First-principles data

At the PBEsol on HSE06 geometries level, Zr on Al's site next to a vacancy of N in wurtzite AlN [P63mc] (charge -1, spin 1/2, about Cs symmetry, nucleus: N with 4 Al at 1.87 to 1.95 Å, 3.52 Å from the atom with the most spin, mean of 2 alike) shows an isotropic ¹⁴N hfcc of 22.5 MHz, a nitrogen-14 anisotropic hyperfine parameter (A∥ − a)/2 of 2.35 MHz and a local spin population from Voronoi analysis of 0.058 electrons.
According to HSE06 hybrid DFT, a Ge-on-Ga substitution neighboring a Fe-on-Ga substitution (Ge$_\text{Ga}$–Fe$_\text{Ga}$) in wurtzite GaN [P6$_{3}$mc, no. 186] (charge +1, spin 5/2, about Cs symmetry, nucleus: N with 1 Ge at 1.88 Å, 2 Ga at 1.98 Å and 1 Fe at 2.01 Å, 2.01 Å from the atom with the most spin) has an isotropic ¹⁴N hfcc of 4.78 MHz, a nitrogen-14 anisotropic hyperfine parameter (A∥ − a)/2 of 1.00 MHz, a ¹⁴N NQCC of 1.48 MHz, an asymmetry parameter of the electric-field-gradient (EFG) tensor of 0.69, a local spin population from Voronoi analysis of 0.134 electrons and a site-projected net spin of s character (PAW sphere) of 0.009 electrons.
At the PBEsol on HSE06 geometries level, interstitial H neighboring a B-site vacancy (H$_\text{i}$–V$_\text{B}$) in cubic BN (charge 0, spin 1, about C3v symmetry, nucleus: N with 1 H at 1.02 Å and 3 B at 1.55 Å, 2.76 Å from the atom with the most spin) shows an isotropic ¹⁴N hfcc of -1.53 MHz, a nitrogen-14 anisotropic hyperfine parameter (A∥ − a)/2 of -0.22 MHz, a ¹⁴N NQCC of 0.03 MHz and a local spin population from Voronoi analysis of 0.008 electrons.